Calculated properties

1. ordered CaGa2Sn0.5Ge0.5 (Cmmm): PET-MAD-S 1.6 (machine-learned potential) mixing enthalpy with respect to P4/mmm CaGa2Sn and P4/mmm CaGa2Ge 5.411 meV per atom